The reaction Ru(chd)(CO)3 → Ru(chd)(CO)2* + CO (Ru(chd)(CO)3 = tricarbonyl(1,3-cyclohexadiene)ruthenium) on amorphous SiO2 with 4.1×10¹⁴ OH/cm² (surface cell area 1.45 nm², p = 10 Pa) was studied in transition-state theory on ωB97M-V//r2SCAN+rVV10 (remark: r2SCAN+rVV10 missed its lab check on sticking probabilities; a lower path may exist; one patch of a glass that a learned potential made; the slab has a lower form; with estimated vibrations), where its activation energy of the reaction from the adsorbed state, from the local Arrhenius slope at 250 °C equals 1.53 eV, its log10 of the rate constant from the adsorbed state in s⁻¹ at 250 °C equals 0.1, its log10(k_−1/s⁻¹) for the reverse step at 250 °C equals 11.0 and its log10 of the reactive sticking probability at 250 °C equals -10.7.